rev-vdW-DF2 with spin-orbit coupling gives 4L-WS2 in the AbA-BcB-AbA-BcB configuration (stacking listed bottom to top, anions in uppercase) (remark: not checked against measurements) a V_2 − V_1 (mean electrostatic potential at each layer's atoms, layers numbered from the bottom) of -50.7 mV, a V_3 − V_2 (mean electrostatic potential at each layer's atoms, layers numbered from the bottom) of 59.2 mV and a V_4 − V_3 (mean electrostatic potential at each layer's atoms, layers numbered from the bottom) of -67.9 mV.